First-principles data

| Formula | System | Theory | Remark | Core-level Al 2p3/2 binding energy (from the vacuum level of the adsorbate-free surface, calibrated to one measured line) [eV] |
|---|---|---|---|---|
| pristine (0001) facet of α-phase Al2O3 | surface Al atom (bonded to 3 O, and to Cl of the adsorbate; 0.5 Å above the adsorbate-free surface's top heavy atom; one of 2 alike) beside the adsorbed product of the step HfCl3* → HfCl2* + Cl* (earlier: HfCl4 dissociates at its bond to Cl), areal coverage of 0.73 per square nanometer | PBEsol ΔSCF on r²SCAN+rVV10 geometries | its lab check passed, but had no case like this; its calibration, in a metal, may not carry over; the product may have lower forms | 77.87 |